Calculated properties

| crystal | symmetry | case | theory | remark | result |
|---|---|---|---|---|---|
| tetragonal C2 Ta1 Ti1 | #123 | +2% uniaxial strain along [100] | DFT-r2SCAN | - | D(E) averaged from about 0.2 eV below to about 0.2 eV above EF 0.286 states/eV per atom; mean Fermi speed 7.219 10⁵ m/s; E_strain 6.794 meV/atom; σ_uniaxial (tensile > 0) 10.01 GPa |
| rhombohedral C5 Ti4 W1 | #166 | - | DFT-PBEsol | - | D(E) averaged from about 0.2 eV below to about 0.2 eV above EF 0.248 states/eV per atom |
| rhombohedral Bi1 Cu1 Te2 | #166 | - | DFT-PBEsol | - | D(E) averaged from about 0.2 eV below to about 0.2 eV above EF 0.355 states/eV per atom; mean Fermi speed 6.992 10⁵ m/s |
| trigonal C2 Nb1 Si1 | #156 | - | DFT-PBE | - | D(E) averaged from about 0.2 eV below to about 0.2 eV above EF 0.255 states/eV per atom |
| orthorhombic Bi4 Cd1 Ga4 Ni1 | #21 | at 4.5 GPa | DFT-PBE | - | D(E) averaged from about 0.2 eV below to about 0.2 eV above EF 0.506 states/eV per atom |
| tetragonal Al2 V1 | #139 | - | DFT-r2SCAN | not the ground state | D(E) averaged from about 0.2 eV below to about 0.2 eV above EF 0.666 states/eV per atom; mean Fermi speed 3.391 10⁵ m/s; spin polarization ratio near the Fermi energy 23.59 %; maximum site-projected spin moment 0.757 μB |
| HfZrN2 | P-6m2 | - | vdW-DF-cx | - | D(E) averaged from about 0.2 eV below to about 0.2 eV above EF 0.263 states/eV per atom; mean Fermi speed 6.317 10⁵ m/s |
| C54 TiSi2 | Fddd | -1.5% biaxial strain in the (010) plane | DFT-r2SCAN | - | D(E) averaged from about 0.2 eV below to about 0.2 eV above EF 0.333 states/eV per atom; E_strain 9.528 meV/atom; mean in-plane stress (negative in compression) -7.609 GPa |
| As2RuFeO6 | R3m | - | RPBE | - | D(E) averaged from about 0.2 eV below to about 0.2 eV above EF 0.654 states/eV per atom; spin polarization ratio near the Fermi energy 6.84 %; maximum site-projected spin moment 3.706 μB |
| hexagonal Sn1 Ta3 | #194 | - | DFT-PBEsol | - | D(E) averaged from about 0.2 eV below to about 0.2 eV above EF 1.093 states/eV per atom |
| trigonal C2 Hf2 N1 Zr1 | #156 | - | AM05 | - | D(E) averaged from about 0.2 eV below to about 0.2 eV above EF 0.166 states/eV per atom |
| cubic Bi1 O3 Ti1 | #221 | - | DFT-r2SCAN | - | D(E) averaged from about 0.2 eV below to about 0.2 eV above EF 0.502 states/eV per atom |
| orthorhombic Ag2 Cu1 Sn1 | #25 | +1.6% biaxial strain in the (001) plane | DFT-PBE | - | D(E) averaged from about 0.2 eV below to about 0.2 eV above EF 0.271 states/eV per atom |
| tetragonal B2 C1 Ni2 Y1 | #139 | - | DFT-r2SCAN | - | D(E) averaged from about 0.2 eV below to about 0.2 eV above EF 0.482 states/eV per atom |
| tetragonal Au1 Ge1 Hf1 | #139 | - | vdW-DF2 | - | D(E) averaged from about 0.2 eV below to about 0.2 eV above EF 0.265 states/eV per atom |
| rhombohedral C1 N1 Nb1 Zr1 | #160 | - | DFT-PBE | - | D(E) averaged from about 0.2 eV below to about 0.2 eV above EF 0.339 states/eV per atom; mean Fermi speed 6.510 10⁵ m/s; intraband plasma frequency ωp (isotropic average) 6.146 eV; basal-plane Drude plasma energy ħω_p 6.645 eV; intraband plasma frequency ωp (E ∥ c) 4.998 eV; bulk resistivity × MFP, directional mean 9.512 10⁻¹⁶ Ω m² |